Computed values

We ran DD-r²SCAN on Cu on Hf's site in monoclinic HfO2 [P21/c] (net spin 1 μB at charge 0 and 2 μB at charge -1, in a metastable form at charge 0) (remark: the same atoms are lower as another defect; may be a broken-symmetry spin state; the spin is unsure; such values missed their lab check) and found that its vertical emission energy if radiative (electron capture at charge 0) is 4.18 eV.